DFT results

We ran r2SCAN on RbHf₃TiN₅ (space group No. 166) and found that its elongation of the equilibrium crystal shape is 1, its Wulff shape flatness is 4, its Wulff area ratio A_{hkl}/A_total for the dominant form is 67 %, its surface energy weighted by Wulff facet area fractions is 0.78 J/m^2, its energy of formation of a 5 nm nanocrystal is -1.546 eV per atom and its ECS sphericity is 0.64.

When PrHSe (space group No. 194) is calculated with r2SCAN, the elongation of the equilibrium crystal shape is 1.41, the Wulff shape flatness is 1, the Wulff area ratio A_{hkl}/A_total for the dominant form is 55 %, the surface energy weighted by Wulff facet area fractions is 0.82 J/m^2, the energy of formation of a 5 nm nanocrystal is -1.540 eV per atom and the ECS sphericity is 0.93.

We ran r2SCAN on ZnSc3GaAl2O10 (space group P21/c) and found that its elongation of the equilibrium crystal shape is 1.13, its Wulff shape flatness is 2.74, its Wulff area ratio A_{hkl}/A_total for the dominant form is 61 %, its surface energy weighted by Wulff facet area fractions is 0.71 J/m^2, its energy of formation of a 5 nm nanocrystal is -3.086 eV per atom and its ECS sphericity is 0.72.

When ordered Ba₀.₅Sr₀.₅Ca₂Ru₄Si₄ (space group No. 99) is calculated with r2SCAN, the elongation of the equilibrium crystal shape is 1, the Wulff shape flatness is 7.05, the Wulff area ratio A_{hkl}/A_total for the dominant form is 79 %, the surface energy weighted by Wulff facet area fractions is 0.51 J/m^2, the energy of formation of a 5 nm nanocrystal is -0.577 eV per atom and the ECS sphericity is 0.53.

When CsTa₂O₅F (space group No. 92) is calculated with r2SCAN (remark: with most of the surface rearranged), the elongation of the equilibrium crystal shape is 1.01, the Wulff shape flatness is 1, the Wulff area ratio A_{hkl}/A_total for the dominant form is 36 %, the surface energy weighted by Wulff facet area fractions is 0.93 J/m^2, the energy of formation of a 5 nm nanocrystal is -3.037 eV per atom and the ECS sphericity is 0.96.

We ran r2SCAN+rVV10 on In2V3Cl8 (space group C2/m) and found that its elongation of the equilibrium crystal shape is 2.08, its Wulff shape flatness is 2.11, its Wulff area ratio A_{hkl}/A_total for the dominant form is 43 %, its surface energy weighted by Wulff facet area fractions is 0.21 J/m^2, its energy of formation of a 5 nm nanocrystal is -1.455 eV per atom and its ECS sphericity is 0.73.

When CoPt2 (space group I4/mmm) is calculated with r2SCAN, the elongation of the equilibrium crystal shape is 1, the Wulff shape flatness is 1.24, the surface energy weighted by Wulff facet area fractions is 1.86 J/m^2, the energy of formation of a 5 nm nanocrystal is 0.057 eV per atom and the ECS sphericity is 0.93.

We ran r2SCAN+rVV10 on Sr₂MgIn₃ (space group No. 69) and found that its elongation of the equilibrium crystal shape is 1, its Wulff shape flatness is 1.26, its surface energy weighted by Wulff facet area fractions is 0.76 J/m^2, its energy of formation of a 5 nm nanocrystal is -0.309 eV per atom and its ECS sphericity is 0.95.

When Fe₅Ga₃ (space group No. 65) is calculated with r2SCAN, the elongation of the equilibrium crystal shape is 1.06, the Wulff shape flatness is 1.02, the Wulff area ratio A_{hkl}/A_total for the dominant form is 61 %, the surface energy weighted by Wulff facet area fractions is 1.59 J/m^2, the energy of formation of a 5 nm nanocrystal is 0.070 eV per atom and the ECS sphericity is 0.93.

When RbAl₆Si₂F₂₇ (space group No. 155) is calculated with r2SCAN (remark: with most of the surface rearranged), the elongation of the equilibrium crystal shape is 1, the Wulff shape flatness is 1.58, the Wulff area ratio A_{hkl}/A_total for the dominant form is 47 %, the surface energy weighted by Wulff facet area fractions is 0.58 J/m^2, the energy of formation of a 5 nm nanocrystal is -3.627 eV per atom and the ECS sphericity is 0.83.

We ran r2SCAN+rVV10 on TaSe₂ (space group No. 166) and found that its elongation of the equilibrium crystal shape is 1, its Wulff shape flatness is 2.47, its Wulff area ratio A_{hkl}/A_total for the dominant form is 41 %, its surface energy weighted by Wulff facet area fractions is 0.36 J/m^2, its energy of formation of a 5 nm nanocrystal is -0.847 eV per atom and its ECS sphericity is 0.80.

When CsAuTlIn₃ (space group No. 123) is calculated with r2SCAN+rVV10, the elongation of the equilibrium crystal shape is 1, the Wulff shape flatness is 3.03, the Wulff area ratio A_{hkl}/A_total for the dominant form is 63 %, the surface energy weighted by Wulff facet area fractions is 0.28 J/m^2, the energy of formation of a 5 nm nanocrystal is -0.157 eV per atom and the ECS sphericity is 0.72.